{"compound": "trigonal HfZr4NbN6", "space_group": "P3m1, #156", "system": "P dopant on a N site (site 6 of 6), 1 of 18 replaced", "method": "HSE", "substitution energy E_sub [eV]": 2.34}
{"compound": "tetragonal Sc5SiS4", "space_group": "I4/m, #87", "method": "SCAN", "remark": "doubtful: it includes the strain energy of another functional's geometry", "E_form [eV/atom]": -1.89}